First-principles data

PBEsol on HSE06 bands + SOC gives HgZn3S4 (P-43m) a spherically averaged electron mobility μ_n (300 K) of 384.0 cm2/V·s and a hole mobility μ_h at 300 K (averaged over directions) of 26.18 cm2/V·s.